DFT results

| Formula | Case | Theory | Remark | co-adsorption energy of the two reactant molecules (negative if bound) [eV] |
|---|---|---|---|---|
| amorphous SiO2 surface with 1.4 free OH/nm² | etch step (*O)3SiF + HF(g) + HF(g) → (*O)2SiF2 + *OH + HF(g) (HF breaking the Si-O back bond, with a second HF as the proton's relay), at the Si that starts bonded to F at 1.58, O at 1.62, O at 1.64 and O at 1.66 Å, whose 1.66 Å bond breaks, 1.45 nm² cell | HSE06-D3(BJ)//r²SCAN+rVV10 | not checked against measurements; a lower adsorbed state, with the proton already passed, may exist; one patch of a glass that a learned potential made; one site of one small amorphous model; the surface is metastable, as it has a lower form | -1.12 |